alpha-lanthanum sulfide | r²SCAN + SOC (remark: The undoped crystal's own electrons and holes change the coefficient by 10 μV/K or more up to 10¹⁸ per cm³ at 900 K, and the second set's often at heavier doping and lower temperature too. Those values hang on the gap, and on giving electrons and holes the same relaxation time. r2SCAN usually makes a gap too narrow. HSE06 gives these bands a gap of 1.68 eV) | undoped conductivity over relaxation time (900 K) 0.0027 ×10¹⁸ per Ω m s